Simulation summary

Task: estimate the HSE06 result for C on O's site near the interface of amorphous SiO2 on amorphous InGaZnO4 (1.2 Å into the amorphous SiO2 from interface 1) (remark: one site in one model; a metastable level; this method missed its lab check).
Answer: defect level (+1/0) above EV of a-InGaZnO4 1.89 eV